DFT results

cubic Li4ZnCdCl8 in No. 216
functional: SCAN
conduction-band effective mass: 0.43 m₀

InAlO3 in C2/m
functional: DFT (LDA)
conduction-band effective mass: 0.27 m₀

InAlS3 in R32
functional: WC
conduction-band effective mass: 0.13 m₀

orthorhombic Zn2Cd2Se2STe in No. 25
functional: GLLB-SC
conduction-band effective mass: 0.11 m₀

4H-CdI2, 2D form, layer count 2
functional: DFT (LDA)
conduction-band effective mass: 0.41 m₀

trigonal CaBe2CS in No. 156
functional: DFT (PBEsol)
conduction-band effective mass: 0.60 m₀

tetragonal Al4SbAs2P in No. 111
functional: DFT (PBE)
conduction-band effective mass: 0.17 m₀

orthorhombic Al4BSbAs4 in No. 44
functional: DFT (PBEsol)
conduction-band effective mass: 0.33 m₀

monoclinic In5Al2GaTe8 in No. 5
functional: DFT (r2SCAN)
conduction-band effective mass: 0.35 m₀

tetragonal CsPbICl2 in No. 123
functional: DFT (r2SCAN)
conduction-band effective mass: 0.20 m₀

hexagonal ordered GaTe0.5Se0.5 in No. 186
functional: rev-vdW-DF2
conduction-band effective mass: 0.09 m₀

tetragonal Al2TaVO8 in No. 82
functional: LDA+U
conduction-band effective mass: 2.67 m₀

3R-MoS2 in R3m, sheet, 2 layers
functional: rSCAN
remark: doubtful
conduction-band effective mass: 0.48 m₀

monoclinic Y2AlSc4N7 in No. 12
functional: DFT (PBE)
remark: doubtful: the gap is so narrow that the bands may be inverted
conduction-band effective mass: 0.24 m₀

W2SSe3 in C2/m, sheet, 2 layers
functional: r2SCAN+D3(BJ)
remark: doubtful
conduction-band effective mass: 0.51 m₀

orthorhombic YScIn2N4 in No. 25
functional: DFT (PBE)
conduction-band effective mass: 0.23 m₀